Task: estimate the PBEsol result for ZrCuAl2 (space group P4/nmm).
Answer: D(E) averaged from about 0.2 eV below to about 0.2 eV above EF 0.416 states/eV per atom, GH 63.39 GPa, Hill-averaged Young's modulus 159.3 GPa, single-crystal elastic constant C11 192.4 GPa, single-crystal elastic constant C12 74.26 GPa and single-crystal elastic constant C13 72.60 GPa